Computed values

Within HSE06 on r2SCAN geometries, a Ga atom (neighbours O at 1.79, 1.82 and 1.85 Å; H at 1.84 Å; nearest metal Ga at 3.29 Å; 1.83 Å from the defect) at an O vacancy holding one H (charge 0; as H on metal; the missing O was bonded to 2 Ga and 1 Zn; nearest metals Ga at 1.8 Å, Ga at 1.8 Å, In at 3.0 Å, Zn at 3.1 Å and Zn at 4.0 Å) in low-density amorphous InGaZnO₄ (5.24 g/cm³) (remark: a learned potential made the glass; this form is never the stable one in HSE06) is found to have a s-orbital spin population in the atom's PAW sphere of -0.001 electrons, a l = 1 projected spin population in the atom's PAW augmentation sphere of 0.006 electrons and a nd↑ − nd↓ in the atom's PAW sphere of 0.000 electrons.
Within LAK on r2SCAN geometries, a Ga atom (neighbours O at 1.81, 1.87, 1.90 and 1.97 Å; H at 1.78 Å; nearest metal Ga at 2.66 Å; 1.78 Å from the defect) at an O vacancy holding one H (charge 0; as H on metal; the missing O was bonded to 3 Ga; nearest metals Ga at 1.6 Å, Ga at 1.7 Å, Ga at 2.3 Å, Ga at 3.3 Å and Ga at 3.4 Å) in amorphous ternary oxide containing gallium and zinc in a mole ratio of 5 to 1 (remark: a learned potential made the glass; this form is never the stable one in HSE06) is found to have a s-orbital spin population in the atom's PAW sphere of 0.014 electrons, a l = 1 projected spin population in the atom's PAW augmentation sphere of 0.028 electrons and a nd↑ − nd↓ in the atom's PAW sphere of 0.016 electrons.
An In atom (neighbours O at 2.08, 2.09, 2.10 and 2.18 Å; nearest metal Ga at 2.96 Å; 1.67 Å from the defect) with the most spin in its sphere at an O vacancy with one H 4.0 Å away (charge 0; as H on metal; the missing O was bonded to 2 In and 2 Ga; the metals nearest to the vacant site are In at 1.7 Å, Zn at 1.8 Å, Ga at 2.2 Å, Ga at 3.2 Å and Ga at 3.6 Å) in amorphous In-Ga-Zn-O (In:Ga:Zn = 2:3:1) was studied in LAK on r2SCAN geometries (remark: a learned potential made the glass; it may ionize in a larger cell; this form is never the stable one in HSE06), where its s-orbital spin population in the atom's PAW sphere equals 0.056 electrons, its l = 1 projected spin population in the atom's PAW augmentation sphere equals 0.065 electrons and its nd↑ − nd↓ in the atom's PAW sphere equals 0.017 electrons.
Within r2SCAN, an In atom (neighbours O at 2.05, 2.07, 2.16 and 2.18 Å; nearest metal Zn at 3.04 Å; 3.99 Å from the defect) at an O vacancy holding one H (charge 0; as H on metal; the missing O was bonded to 2 Ga and 2 Zn; nearest metals Ga at 1.8 Å, Ga at 2.1 Å, Zn at 2.5 Å, Zn at 2.9 Å and Zn at 2.9 Å) in amorphous In-Ga-Zn-O (In:Ga:Zn = 1:3:6) (remark: a learned potential made the glass; this form is never the stable one in HSE06) is found to have a s-orbital spin population in the atom's PAW sphere of 0.015 electrons, a l = 1 projected spin population in the atom's PAW augmentation sphere of 0.020 electrons and a nd↑ − nd↓ in the atom's PAW sphere of 0.012 electrons.